Crystal, Space group, Case, Theory, Remark, a_iso(⁶⁷Zn) [MHz], Axial hyperfine parameter b(⁶⁷Zn) (where A∥ = a + 2b) [MHz]
zincite (ZnO), -, "S–N complex (S_O–N_O), charge 0, spin 1/2, about Cs symmetry, nucleus: Zn with 3 O at 1.96 to 1.99 Å and 1 N at 1.97 Å, 1.97 Å from the atom with the most spin, mean of 2 alike", HSE06, the isotropic part lacks core polarization, -4.82, 4.46
α-Al₂O₃, "R3̄c, #167", "H–Zn complex (Hᵢ–Zn_Al), charge +1, spin 1/2, about C1 symmetry, nucleus: Zn with 4 O at 1.83 to 2.23 Å and 1 H at 2.03 Å, part of the defect, 2.59 Å from the atom with the most spin", HSE06, the isotropic part lacks core polarization, -8.58, 1.20
cubic BN, "F4̄3m, #216", "Zn substitutional on B, charge 0, spin 1/2, about C3v symmetry, nucleus: Zn with 4 N at 1.80 to 1.86 Å, part of the defect, 1.86 Å from the atom with the most spin", r2SCAN on HSE06 geometries, the isotropic part lacks core polarization, -30.2, 15.6
monoclinic Ga₂O₃, -, "Zn–Ca complex (Zn_Ga–Ca_Ga), charge -1, spin 1/2, on the Ga site with 4 O at a mean 1.84 Å and the Ga site with 6 O at a mean 2.00 Å, about C1 symmetry, nucleus: Zn with 4 O at 1.88 to 1.97 Å, part of the defect, 1.97 Å from the atom with the most spin", r2SCAN on HSE06 geometries, the isotropic part lacks core polarization, -15.6, -2.76
zinc-blende Si₀.₅Ge₀.₅, "F4̄3m, #216", "Zn substitutional on Si, an ordered alloy, charge 0, spin 1, about C3v symmetry, nucleus: Zn with 4 Ge at 2.37 to 2.46 Å, part of the defect, 2.46 Å from the atom with the most spin", DD-PBE0 on HSE06 geometries, "probably depends on the cell's size; rough, as it's sensitive to the k-mesh; the isotropic part lacks core polarization", -6.44, -2.78
tetragonal rutile SnO₂, -, "Zn substitutional on Sn, charge 0, spin 1, about C2v symmetry, nucleus: Zn with 4 O at 1.98 to 2.08 Å, part of the defect, 2.32 Å from the atom with the most spin", r2SCAN on HSE06 geometries, "a lower, rearranged state exists; the isotropic part lacks core polarization", -4.38, 0.14